DFT results

formula & symmetry & method & remark & result \\
\hline
monoclinic SrYAgS$_3$ & C2/m & HSE06 & - & calculated bandgap energy 1.78 eV \\
(11-20)-oriented rhombohedral Bi$_2$O$_3$ surface & R3 & r2SCAN & perhaps lowered by a distortion & surface formation energy 0.49 J/m^2 \\